First-principles data

Li3UO4 (I4/mmm), uniaxial strain ε = +3% along [100] by HSE06 -> highest spin magnetic moment among all atomic sites 1.076 μ_B
KRbAsOF5 (Imm2) by HSE06 -> cell volume per atom 17.2 A^3/atom
Rb5AuI4 (I4/mmm), under biaxial strain of +1% in the (001) plane by r2SCAN -> cell volume per atom 50.1 A^3/atom
Zr2In (P6_3/mmc) by MACE-MPA-0 (machine-learned potential) -> cell volume per atom 22.4 A^3/atom
NbAs2 (C2/m), under biaxial strain of +3% in the (100) plane by r2SCAN -> distance from As to its farthest first-shell neighbor 3.038 Å, (100) out-of-plane strain -1.554 %
Zr2N (R-3m) by SOGGA -> density of states within about 0.2 eV of the Fermi energy 0.670 states/eV per atom, Fermi-surface average of vF 4.068 10⁵ m/s, unscreened plasma energy averaged over polarisation directions 4.674 eV, in-plane Drude plasma frequency 4.593 eV, Drude ħω_p (c-axis component) 4.833 eV, direction-averaged resistivity scaling figure of merit (ρ0λ) 10.36 10⁻¹⁶ Ω m²
YTlS2 (R-3m) by HSE06 -> calculated band gap 2.07 eV
ZrMo2SiC4 (P3m1), under biaxial strain of -0.5% in the (10-10) plane by PET-OMat-S (machine-learned potential) -> lowest Γ-point phonon frequency excluding acoustic modes (imaginary reported as negative) 89.09 cm^-1